Computed values

According to DFT-PBEsol, the (11-20) BaPdAgZn surface (R3m) (t_film = 6.7 Å) has a work function of 3.25 eV.
According to BEEF-vdW, the (100) Ni4Au3 surface (I4/mmm) (t_film = 4.1 Å) has a work function of 4.83 eV.
At the DFT-r2SCAN level, the (100) surface of Ta4MoC4 (I4/m) (10.4 Å film) shows a work function of 3.59 eV.
At the MS1 level, a thin (100)-oriented layer of Y5P4S (t_film ≈ 9 Å, surface ∥ parent {310}_cubic, outermost Y → La) shows a work function of 2.63 eV.
At the r2SCAN+SOC level, the (11-20) surface of Hf2CBi (P63/mmc) (5.1 Å film) shows a work function of 3.98 eV.
According to DFT-PBEsol, the (10-10) ZrNi2Sn surface (P63/mmc) (t_film = 3.7 Å) has a work function of 3.76 eV.
According to DFT (LDA), the (10-10) CrRu2 surface (P63/mmc) (t_film = 14.2 Å) has a work function of 4.26 eV.
According to optPBE-vdW, the (11-20) ordered YTe0.5Se0.5 surface (P63/mmc) (t_film = 10.2 Å) has a work function of 3.18 eV.